[r2SCAN+rVV10//rev-vdW-DF2] reaction Ti(N(CH3)2)2Cl* + AlH(CH3)2Cl* → TiH(N(CH3)2)2Cl* + Al(CH3)2Cl* on Al-terminated γ-TiAl(110) (remark: the same calculation in rev-vdW-DF2 missed its lab check; a bond is so stretched that an adsorbate may be little more than its pieces; the barrier may be far too high, as the path may not begin at the reactant's lowest pose; the slab's lower magnetic state isn't used): energy barrier measured from the isolated adsorbed reactants = 1.07 eV
[r2SCAN on HSE06 geometries] low quartz (O₂Si), Ir dopant on a Si site (Ir_Si), charge -3, spin 1, about C1 symmetry, nucleus: O with 1 Si at 1.69 Å and 1 Ir at 1.91 Å, part of the defect, 1.91 Å from the atom with the most spin (remark: the ground state is unsure; the sign means little, as η is near 1): electric quadrupole interaction constant eQV_zz/h of O-17 = -6.29 MHz
[rev-vdW-DF2] an adlayer of Me-amd on Si-terminated CoSi2(111), 1.49 nm² cell, Me-amd: N,N'-dimethylacetamidinate (remark: the surface itself rearranges; the thin slab's top layer has slid): surface work function at 4.0 adsorbates/nm² = 1.71 eV, mean atoms-in-molecules (Bader) net charge per adsorbate at 4.0 per square nanometre = -0.96 e
[rev-vdW-DF2] splitting of chemisorbed Ta(CH₃)₂Cl into adsorbed Ta(CH₃)₂ and a chlorine adatom on Si-terminated TaSi₂(101̄2) (remark: this method missed its lab check; the surface itself rearranges): energy barrier for the surface reaction from the adsorbed initial state = 0.62 eV
[RPBE//r2SCAN+rVV10] pristine α-Al₂O₃(0001), reaction H2 → H* + H* (dissociative adsorption), cell cross-section 1.37 nm² parallel to the surface (remark: not checked against measurements): binding energy before reaction (negative if bound) = -0.04 eV, E_rxn (product vs. separated reactants) = -0.31 eV
[r²SCAN] AlRh in Pm3̄m, no. 221, N interstitial (Nᵢ), lowest-energy site, N coordinated by 2 Rh and 4 Al (remark: rough, from a coarse k-mesh): Ω_rel = 10.4 Å3
[B3LYP-D4/C-PCM] HF-mediated hydrolytic cleavage of the silicon–hydrogen bond of Si(SiH₃)₃-H (a molecular model of silicon) in water, microsolvated by 3 extra waters, 1 mol/L etchant, associative route (remark: this method missed its lab check): Gibbs energy change at 25 °C on going from the structure at the foot of the ωB97M-V barrier to the one at its top = 146.7 kJ/mol
[PBEsol ΔSCF on r2SCAN+rVV10 geometries] clean Ru(0001) surface, C atom (in CH3; bonded to 3 H, and to 3 Ru of the surface) of reacted AlMe2Cl (split into CH3Al (on Ru), CH3 (on Ru) and Cl (on Ru)), coverage 0.99 × 10¹⁴ cm⁻² (remark: its lab check passed, but had no case like this; other products may be lower): C 1s core-level binding energy (CLBE, Fermi-level reference, aligned to one measured peak) = 284.24 eV